Computed values

Compound & Symmetry & Functional & Result \\
\hline
Zr5InPb3 & P63/mcm & r²SCAN & ρ 9.59 g/cm^3; signed distance to the hull of all other phases (positive above) -17 meV/atom; cohesive energy of the solid 4.78 eV/atom; density of states at the Fermi level 0.58 per eV per atom \\
K2VBr4F2 & I4/mmm & r²SCAN+U & formation energy per atom -2.0 eV/atom \\
Mn$_{2}$ZnS$_{4}$ & Fd$\bar{3}$m & r²SCAN & magnetic moment 1.1 μB/atom \\
HgPt2I6 & C2/m & r²SCAN & optical dielectric constant calculated with r2SCAN 5.99 \\
ZrNF & P2$_{1}$/c & r²SCANh & formation energy per atom -2.9 eV/atom \\
Al$_{2}$RbPS$_{6}$ & I4cm & r²SCAN & calculated electronic band gap 3.2 eV \\
cubic CaGeO$_{3}$ perovskite & - & HSE & calculated electronic band gap 2.9 eV \\
CaKCl$_{3}$ & R3c & r²SCAN+rVV10 & calculated direct band gap 6.07 eV \\